DFT results

| Formula | Space group | System | Functional | Remark | Result |
|---|---|---|---|---|---|
| CdTlAsSe | R3m | - | DFT (PBEsol) | - | second-order elastic constant C44 14.87 GPa; isotropic Poisson ratio (VRH) 0.342; polycrystalline longitudinal sound velocity 3.287 km s⁻¹; polycrystalline transverse sound velocity 1.612 km s⁻¹; elastic Debye temperature θ_D 174.8 K |
| trigonal BaRhPO6 | P312 | - | optPBE-vdW | without LO-TO splitting | highest-frequency Γ mode without LO–TO splitting 708 1/cm |
| tetragonal BaSrLa4Mg2O10 | I422 | - | r2SCAN+D3(BJ)-ATM | doubtful | harmonic mean of the directional hole effective masses 1.077 mₑ |
| monoclinic ScBi2AsSe4Te2 | Cm | - | r2SCAN+D3(BJ) | - | cell volume per atom 28.2 Å³/atom |
| monoclinic Zr4CO3 | P2/m | - | MACE-MPA-0 (machine-learned potential) | doubtful: it relaxed to a cell whose proportions differ from the given one's by over 8% | cell volume per atom 12.8 Å³/atom |
| Ca2CdO3 | Immm | - | r2SCAN+D3(BJ)-ATM | - | harmonic mean of the directional hole effective masses 1.568 mₑ |
| rhombohedral MgInGaO4 | R3m | -2% biaxial strain in the (0001) plane | rVV10 | - | computed E_g (direct) 2.272 eV |
| monoclinic CaMo2O5 | P21/m | +1.5% biaxial strain in the (100) plane | TM | - | density of states N(E) averaged over approximately E_F ± 0.4 eV 0.432 states/eV per atom |
| tetragonal Au2PdIn | I-4m2 | - | r2SCAN meta-GGA | - | density of states N(E) averaged over approximately E_F ± 0.2 eV 0.371 states/eV per atom; direction-averaged ω_p 7.511 eV; ω_p (basal plane) 7.000 eV; unscreened plasma frequency along c 8.442 eV; direction-averaged ρλ 9.096 10⁻¹⁶ Ω m²; ab-plane ρ × λ 9.655 10⁻¹⁶ Ω m² |
| orthorhombic GaAl2P3 | Imm2 | at 4 GPa | DFT (PBEsol) | - | cell volume per atom 19.5 Å³/atom |
| hexagonal BaAgSi | P63/mmc | - | HSE12s+SOC | - | computed bandgap energy 0.00 eV |
| tetragonal NiAu | P4/nmm | at 8 GPa | WC | - | density of states N(E) averaged over approximately E_F ± 0.2 eV 1.017 states/eV per atom; mean carrier speed at the Fermi energy 2.424 10⁵ m/s; spin polarisation of the electronic states near the Fermi level -59.45 %; maximum spin magnetic moment on a single atom 0.481 μB |